Computed values

r2SCAN with semicore states run on amorphous indium gallium zinc oxide with an atomic ratio of In:Ga:Zn = 1:3:2, O atom (bonded to 1 Ga and 3 Zn at 1.87 to 1.98 Å), pristine, quenched model 1 (remark: such values missed their lab check; a learned potential made the glass) finished: quadrupole coupling C_Q of ¹⁷O = 2.12 MHz
HSE06 on r2SCAN geometries run on reduced-density amorphous InGaZnO4 (ρ = 4.75 g cm⁻³), O atom (bonded to 1 In and 2 Ga; to 1 In, 1 Ga and 1 Zn without the defect; 1.76 Å from the defect) at an O vacancy (charge 0; the missing O was bonded to 2 In, 1 Ga and 1 Zn; nearest metals Ga at 2.0 Å, Zn at 2.5 Å, In at 2.6 Å, In at 2.9 Å and Zn at 3.3 Å) (remark: such values missed their lab check; a learned potential made the glass; the sign means little, as η is near 1) finished: quadrupole coupling C_Q of ¹⁷O = 5.67 MHz
LAK on r2SCAN geometries run on amorphous indium gallium zinc oxide with an atomic ratio of In:Ga:Zn = 3:1:2, O atom (bonded to 1 In, 1 Ga and 1 Zn; 1.64 Å from the defect) at interstitial H (charge +1; as a hydroxyl; nearest metals Ga at 2.4 Å, In at 2.6 Å, In at 2.6 Å, Zn at 2.7 Å and In at 2.8 Å) (remark: such values missed their lab check; a learned potential made the glass) finished: quadrupole coupling C_Q of ¹⁷O = 4.03 MHz
HSE06 on r2SCAN geometries run on amorphous indium gallium zinc oxide with an atomic ratio of In:Ga:Zn = 2:1:1, O atom (bonded to 2 In and 1 Ga; 3.40 Å from the defect) at an O vacancy (charge 0; the missing O was bonded to 2 In, 1 Ga and 1 Zn; nearest metals Zn at 1.4 Å, In at 2.3 Å, In at 2.4 Å, Ga at 2.4 Å and Zn at 3.5 Å) (remark: such values missed their lab check; a learned potential made the glass; it may ionize in a larger cell) finished: quadrupole coupling C_Q of ¹⁷O = 3.66 MHz